Relaxed structures from a DFT study of these cases, among others:
- the reaction 1/2 H2(g) → H(surface) on initially bare Ni(111), after adsorbing 1.6 H per nm²
- the reaction H(g) → H(surface) on initially bare Ni(111), after adsorbing 1.6 H per nm²
- the removal of one surface atom as Ni(g) on initially bare Ni(111), after adsorbing 1.6 H per nm²
- the removal of one surface atom as Ni(g) on bare Ni(111)
- the reaction 1/2 H2(g) → H(surface) on initially bare Ni(111), after adsorbing 4.8 H per nm²
- the reaction H(g) → H(surface) on initially bare Ni(111), after adsorbing 4.8 H per nm²
- the removal of one surface atom as Ni(g) on initially bare Ni(111), after adsorbing 4.8 H per nm²
- the reaction 1/2 H2(g) → H(surface) on initially bare Ni(111), after adsorbing 6.4 H per nm²

They can include metastable forms and reference structures, such as a clean host or a free molecule. Learned potentials proposed many of the starting structures, and made any amorphous part.

The surface at one coverage (HNi60, net moment 46.3 μB), relaxed in r2SCAN+rVV10 with the first 24 atoms held:
61
Lattice="8.488 0 0 -4.244 7.3509 0 0 0 28" pbc="T T F"
Ni 2.829 0 2
Ni 7.073 0 2
Ni 0.707 1.225 2
Ni 4.951 1.225 2
Ni -1.415 2.45 2
Ni 2.829 2.45 2
Ni 0.707 3.675 2
Ni 4.951 3.675 2
Ni -1.415 4.901 2
Ni 2.829 4.901 2
Ni -3.537 6.126 2
Ni 0.707 6.126 2
Ni 1.415 0 4.001
Ni 5.659 0 4.001
Ni -0.707 1.225 4.001
Ni 3.537 1.225 4.001
Ni 1.415 2.45 4.001
Ni 5.659 2.45 4.001
Ni -0.707 3.675 4.001
Ni 3.537 3.675 4.001
Ni -2.829 4.901 4.001
Ni 1.415 4.901 4.001
Ni -0.707 6.126 4.001
Ni 3.537 6.126 4.001
Ni 0 0 6.005
Ni 4.245 0 6.007
Ni 2.123 1.224 6.008
Ni 6.367 1.226 6.008
Ni 0.001 2.45 6.007
Ni 4.244 2.45 6.005
Ni -2.122 3.676 6.007
Ni 2.122 3.675 6.007
Ni 0 4.901 6.003
Ni 4.243 4.901 6.008
Ni -2.122 6.125 6.007
Ni 2.122 6.126 6.007
Ni 7.073 0 8.014
Ni 0.708 1.226 8.014
Ni 4.952 1.225 8.014
Ni -1.413 2.454 8.018
Ni 2.829 2.451 8.014
Ni 0.707 3.676 8.012
Ni 4.952 3.676 8.014
Ni -1.414 4.901 8.011
Ni 2.825 4.901 8.018
Ni -3.536 6.126 8.014
Ni 0.707 6.126 8.012
Ni -1.413 7.348 8.018
Ni 5.665 0.012 9.997
Ni -0.704 1.223 9.995
Ni 3.54 1.228 9.995
Ni 1.421 2.439 9.997
Ni 5.655 2.452 9.995
Ni -0.715 3.663 10.015
Ni 3.537 3.672 9.996
Ni 1.429 4.901 10.015
Ni 5.645 4.901 9.997
Ni -0.715 6.139 10.015
Ni 3.537 6.13 9.996
Ni -2.833 7.35 9.995
H -0.001 4.901 10.934

The surface at one coverage (H3Ni60, net moment 45.4 μB), relaxed in r2SCAN+rVV10 with the first 24 atoms held:
63
Lattice="8.488 0 0 -4.244 7.3509 0 0 0 28" pbc="T T F"
Ni 2.829 0 2
Ni 7.073 0 2
Ni 0.707 1.225 2
Ni 4.951 1.225 2
Ni -1.415 2.45 2
Ni 2.829 2.45 2
Ni 0.707 3.675 2
Ni 4.951 3.675 2
Ni -1.415 4.901 2
Ni 2.829 4.901 2
Ni -3.537 6.126 2
Ni 0.707 6.126 2
Ni 1.415 0 4.001
Ni 5.659 0 4.001
Ni -0.707 1.225 4.001
Ni 3.537 1.225 4.001
Ni 1.415 2.45 4.001
Ni 5.659 2.45 4.001
Ni -0.707 3.675 4.001
Ni 3.537 3.675 4.001
Ni -2.829 4.901 4.001
Ni 1.415 4.901 4.001
Ni -0.707 6.126 4.001
Ni 3.537 6.126 4.001
Ni 0 0 6.001
Ni 4.243 0.001 6
Ni 2.121 1.223 6.003
Ni 6.365 1.225 6.009
Ni -0.001 2.45 5.999
Ni 4.246 2.45 6.003
Ni -2.122 3.676 6.001
Ni 2.12 3.679 6.011
Ni -0.002 4.902 6
Ni 4.244 4.901 5.999
Ni -2.121 6.127 6.009
Ni 2.121 6.128 6
Ni 2.829 0.004 8.006
Ni 0.71 1.228 8.004
Ni 4.948 1.228 8.006
Ni -1.414 2.449 8.006
Ni 2.824 2.459 8.008
Ni 0.709 3.673 8.003
Ni 4.948 3.675 8.004
Ni -1.417 4.894 8.013
Ni 2.831 4.898 8.003
Ni -3.537 6.124 8.006
Ni 0.708 6.124 8.005
Ni 2.836 7.349 8.013
Ni 3.543 1.214 10.003
Ni 7.778 1.21 10.003
Ni 1.424 2.448 10.039
Ni 5.667 2.436 9.982
Ni -0.714 3.68 9.997
Ni 3.534 3.666 10.039
Ni -2.815 4.895 10.003
Ni 1.403 4.922 9.981
Ni -0.703 6.129 9.979
Ni 3.536 6.133 9.997
Ni -2.822 7.337 9.982
Ni 1.41 7.349 9.979
H 0.008 2.448 10.933
H 4.242 4.892 10.933
H 2.826 2.456 10.968

The surface at one coverage (H4Ni60, net moment 45.1 μB), relaxed in r2SCAN+rVV10 with the first 24 atoms held:
64
Lattice="8.488 0 0 -4.244 7.3509 0 0 0 28" pbc="T T F"
Ni 2.829 0 2
Ni 7.073 0 2
Ni 0.707 1.225 2
Ni 4.951 1.225 2
Ni -1.415 2.45 2
Ni 2.829 2.45 2
Ni 0.707 3.675 2
Ni 4.951 3.675 2
Ni -1.415 4.901 2
Ni 2.829 4.901 2
Ni -3.537 6.126 2
Ni 0.707 6.126 2
Ni 1.415 0 4.001
Ni 5.659 0 4.001
Ni -0.707 1.225 4.001
Ni 3.537 1.225 4.001
Ni 1.415 2.45 4.001
Ni 5.659 2.45 4.001
Ni -0.707 3.675 4.001
Ni 3.537 3.675 4.001
Ni -2.829 4.901 4.001
Ni 1.415 4.901 4.001
Ni -0.707 6.126 4.001
Ni 3.537 6.126 4.001
Ni 4.243 0.001 6.004
Ni 8.487 0 6.004
Ni 2.124 1.224 6.004
Ni 6.366 1.226 5.999
Ni 4.243 2.448 6.006
Ni 0.001 2.452 6.004
Ni -2.118 3.676 6.006
Ni 2.123 3.676 5.999
Ni 0.001 4.899 6.004
Ni 4.243 4.904 6.006
Ni -2.122 6.126 5.999
Ni 2.124 6.127 6.004
Ni 7.072 0.003 8.007
Ni 0.708 1.226 8.014
Ni 4.952 1.228 8.004
Ni -1.416 2.452 8.004
Ni 2.832 2.452 8.004
Ni 0.711 3.676 8.007
Ni 4.952 3.676 8.016
Ni -1.416 4.9 8.005
Ni 2.832 4.9 8.004
Ni -3.536 6.124 8.004
Ni 0.708 6.126 8.014
Ni -1.415 7.349 8.007
Ni 1.411 0.01 10
Ni -0.697 1.226 10
Ni 3.531 1.216 9.98
Ni 1.41 2.442 10
Ni 5.656 2.457 10.038
Ni -0.694 3.676 9.98
Ni 3.545 3.676 10.038
Ni 1.41 4.91 10
Ni 5.656 4.895 10.038
Ni -0.697 6.127 10
Ni 3.531 6.137 9.98
Ni 1.41 7.343 10
H 6.365 1.23 10.932
H 2.127 3.676 10.932
H -2.123 6.123 10.933
H 4.952 3.676 10.981

The surface at one coverage (H6Ni60, net moment 44.1 μB), relaxed in r2SCAN+rVV10 with the first 24 atoms held:
66
Lattice="8.488 0 0 -4.244 7.3509 0 0 0 28" pbc="T T F"
Ni 2.829 0 2
Ni 7.073 0 2
Ni 0.707 1.225 2
Ni 4.951 1.225 2
Ni -1.415 2.45 2
Ni 2.829 2.45 2
Ni 0.707 3.675 2
Ni 4.951 3.675 2
Ni -1.415 4.901 2
Ni 2.829 4.901 2
Ni -3.537 6.126 2
Ni 0.707 6.126 2
Ni 1.415 0 4.001
Ni 5.659 0 4.001
Ni -0.707 1.225 4.001
Ni 3.537 1.225 4.001
Ni 1.415 2.45 4.001
Ni 5.659 2.45 4.001
Ni -0.707 3.675 4.001
Ni 3.537 3.675 4.001
Ni -2.829 4.901 4.001
Ni 1.415 4.901 4.001
Ni -0.707 6.126 4.001
Ni 3.537 6.126 4.001
Ni 0 0 6.002
Ni 4.244 0 6.002
Ni 2.122 1.226 6.002
Ni 6.366 1.225 6.002
Ni 0 2.45 6.002
Ni 4.244 2.45 6.002
Ni -2.122 3.676 6.002
Ni 2.122 3.675 6.001
Ni 0 4.901 6.001
Ni 4.244 4.901 6.002
Ni -2.122 6.126 6.002
Ni 2.122 6.126 6.002
Ni 2.83 0 8.018
Ni 7.077 0 8.001
Ni 0.706 1.223 8.001
Ni 4.95 1.228 8.001
Ni -1.414 2.451 8.018
Ni 2.833 2.451 8.001
Ni 0.706 3.678 8.001
Ni 4.95 3.673 8.001
Ni -1.411 4.901 8.001
Ni 2.83 4.901 8.018
Ni -3.538 6.129 8.001
Ni 0.706 6.124 8.001
Ni 1.419 0.001 10.03
Ni 5.659 0.001 9.965
Ni -0.709 1.229 10.03
Ni 3.535 1.222 10.031
Ni 1.415 2.451 9.965
Ni 5.663 2.451 10.03
Ni -0.709 3.672 10.03
Ni 3.535 3.68 10.03
Ni -2.829 4.901 9.965
Ni 1.419 4.901 10.03
Ni -0.709 6.13 10.03
Ni 3.535 6.123 10.031
H 0.001 0 10.952
H 2.83 0 10.962
H -1.414 2.451 10.962
H 4.244 2.45 10.952
H 0 4.9 10.952
H 2.83 4.901 10.962

The surface at one coverage (H9Ni60, net moment 41.7 μB), relaxed in r2SCAN+rVV10 with the first 24 atoms held:
69
Lattice="8.488 0 0 -4.244 7.3509 0 0 0 28" pbc="T T F"
Ni 2.829 0 2
Ni 7.073 0 2
Ni 0.707 1.225 2
Ni 4.951 1.225 2
Ni -1.415 2.45 2
Ni 2.829 2.45 2
Ni 0.707 3.675 2
Ni 4.951 3.675 2
Ni -1.415 4.901 2
Ni 2.829 4.901 2
Ni -3.537 6.126 2
Ni 0.707 6.126 2
Ni 1.415 0 4.001
Ni 5.659 0 4.001
Ni -0.707 1.225 4.001
Ni 3.537 1.225 4.001
Ni 1.415 2.45 4.001
Ni 5.659 2.45 4.001
Ni -0.707 3.675 4.001
Ni 3.537 3.675 4.001
Ni -2.829 4.901 4.001
Ni 1.415 4.901 4.001
Ni -0.707 6.126 4.001
Ni 3.537 6.126 4.001
Ni -0.002 0.003 5.993
Ni 4.246 0.002 5.999
Ni 2.124 1.226 5.998
Ni 6.364 1.227 5.999
Ni 4.246 2.447 5.998
Ni -0.002 2.452 5.996
Ni 2.121 3.674 5.991
Ni 6.366 3.674 6.002
Ni 0.001 4.9 5.995
Ni 4.245 4.898 5.991
Ni -2.118 6.126 5.992
Ni 2.12 6.128 5.997
Ni 2.833 0 7.996
Ni 7.073 0.001 7.995
Ni 0.708 1.224 7.986
Ni 4.953 1.221 8.016
Ni 2.83 2.449 7.992
Ni 7.071 2.45 8.001
Ni 0.708 3.674 8.001
Ni 4.953 3.673 7.991
Ni -1.414 4.897 7.993
Ni 2.827 4.902 7.983
Ni -3.535 6.128 7.981
Ni 0.708 6.127 7.992
Ni -0.705 1.228 9.992
Ni 1.413 2.436 9.997
Ni 3.52 3.676 9.955
Ni -2.84 4.924 9.991
Ni 1.446 4.886 9.999
Ni -0.697 6.125 9.99
Ni 3.564 6.109 9.99
Ni -2.843 7.324 9.996
Ni 3.518 1.223 10.061
Ni 5.649 2.472 10.064
Ni -0.7 3.692 10.055
Ni 1.44 7.341 10.061
H 4.236 0.003 10.899
H 2.104 1.202 10.913
H 6.376 1.221 10.904
H 0.019 2.464 10.899
H 4.219 2.469 10.908
H -2.131 3.721 10.911
H 0.018 4.886 10.901
H 2.19 6.088 10.916
H 4.947 6.122 10.951

The surface at one coverage (H12Ni60, net moment 38.5 μB), relaxed in r2SCAN+rVV10 with the first 24 atoms held:
72
Lattice="8.488 0 0 -4.244 7.3509 0 0 0 28" pbc="T T F"
Ni 2.829 0 2
Ni 7.073 0 2
Ni 0.707 1.225 2
Ni 4.951 1.225 2
Ni -1.415 2.45 2
Ni 2.829 2.45 2
Ni 0.707 3.675 2
Ni 4.951 3.675 2
Ni -1.415 4.901 2
Ni 2.829 4.901 2
Ni -3.537 6.126 2
Ni 0.707 6.126 2
Ni 1.415 0 4.001
Ni 5.659 0 4.001
Ni -0.707 1.225 4.001
Ni 3.537 1.225 4.001
Ni 1.415 2.45 4.001
Ni 5.659 2.45 4.001
Ni -0.707 3.675 4.001
Ni 3.537 3.675 4.001
Ni -2.829 4.901 4.001
Ni 1.415 4.901 4.001
Ni -0.707 6.126 4.001
Ni 3.537 6.126 4.001
Ni 0 0 5.998
Ni 4.244 0 5.998
Ni 2.122 1.225 5.998
Ni 6.366 1.225 5.998
Ni 0 2.45 5.998
Ni 4.244 2.45 5.998
Ni -2.122 3.675 5.998
Ni 2.122 3.675 5.998
Ni 0 4.901 5.998
Ni 4.244 4.901 5.998
Ni -2.122 6.126 5.998
Ni 2.122 6.126 5.998
Ni 2.83 0 7.999
Ni 7.074 0 7.999
Ni 0.708 1.225 7.999
Ni 4.952 1.225 7.999
Ni -1.414 2.45 7.999
Ni 2.83 2.45 7.999
Ni 0.708 3.676 7.999
Ni 4.952 3.676 7.999
Ni -1.414 4.901 7.999
Ni 2.83 4.901 7.999
Ni -3.536 6.126 7.999
Ni 0.708 6.126 7.999
Ni 1.415 0 10.037
Ni 5.659 0 10.037
Ni -0.707 1.225 10.037
Ni 3.537 1.225 10.037
Ni 1.415 2.45 10.037
Ni 5.659 2.45 10.037
Ni -0.707 3.676 10.037
Ni 3.537 3.676 10.037
Ni -2.829 4.901 10.037
Ni 1.415 4.901 10.037
Ni -0.707 6.126 10.037
Ni 3.537 6.126 10.037
H 0 0 10.899
H 4.244 0 10.899
H 2.122 1.225 10.899
H 6.366 1.225 10.899
H 0 2.45 10.899
H 4.244 2.45 10.899
H -2.122 3.675 10.899
H 2.122 3.675 10.899
H 0 4.9 10.899
H 4.244 4.9 10.899
H -2.122 6.125 10.899
H 2.122 6.126 10.899

The surface at one coverage (H18Ni60, net moment 35 μB), relaxed in r2SCAN+rVV10 with the first 24 atoms held:
78
Lattice="8.488 0 0 -4.244 7.3509 0 0 0 28" pbc="T T F"
Ni 2.829 0 2
Ni 7.073 0 2
Ni 0.707 1.225 2
Ni 4.951 1.225 2
Ni -1.415 2.45 2
Ni 2.829 2.45 2
Ni 0.707 3.675 2
Ni 4.951 3.675 2
Ni -1.415 4.901 2
Ni 2.829 4.901 2
Ni -3.537 6.126 2
Ni 0.707 6.126 2
Ni 1.415 0 4.001
Ni 5.659 0 4.001
Ni -0.707 1.225 4.001
Ni 3.537 1.225 4.001
Ni 1.415 2.45 4.001
Ni 5.659 2.45 4.001
Ni -0.707 3.675 4.001
Ni 3.537 3.675 4.001
Ni -2.829 4.901 4.001
Ni 1.415 4.901 4.001
Ni -0.707 6.126 4.001
Ni 3.537 6.126 4.001
Ni 4.244 0.003 5.991
Ni 2.122 1.228 5.994
Ni 6.368 1.224 5.997
Ni 0.002 2.449 5.998
Ni 4.244 2.452 5.995
Ni -2.12 3.673 6.001
Ni 2.122 3.678 5.991
Ni 0 4.903 5.994
Ni 4.246 4.899 5.997
Ni -2.12 6.125 5.998
Ni 2.122 6.128 5.995
Ni -4.242 7.349 6.001
Ni 0.684 1.22 8.009
Ni 4.949 1.246 7.999
Ni -1.401 2.463 8.011
Ni 2.845 2.456 7.994
Ni 0.693 3.661 7.998
Ni 4.97 3.66 8.01
Ni -1.438 4.896 8.009
Ni 2.827 4.922 7.999
Ni -3.523 6.138 8.011
Ni 0.723 6.132 7.994
Ni -1.429 7.336 7.998
Ni 2.848 7.335 8.01
H 4.246 0 9.136
H 2.124 1.223 9.132
H 6.368 1.231 9.129
H 2.124 3.676 9.134
H 0.001 4.898 9.131
H 4.246 4.906 9.129
Ni -0.697 1.231 10.14
Ni -0.721 3.667 10.146
Ni -2.819 4.906 10.14
Ni -2.843 7.343 10.146
Ni 3.545 1.232 10.199
Ni 1.401 2.445 10.186
Ni 5.658 2.471 10.15
Ni 3.551 3.668 10.189
Ni 1.423 4.907 10.199
Ni -0.721 6.12 10.186
Ni 3.536 6.146 10.15
Ni 1.429 7.343 10.189
H 7.096 0.005 11.037
H 0.695 1.21 11.035
H 4.963 1.248 11.044
H -1.411 2.456 11.017
H 0.686 3.669 11.042
H 4.974 3.68 11.037
H -1.427 4.885 11.035
H 2.841 4.923 11.044
H -3.533 6.131 11.017
H -1.436 7.344 11.042
H 2.833 2.453 11.064
H 0.711 6.128 11.064
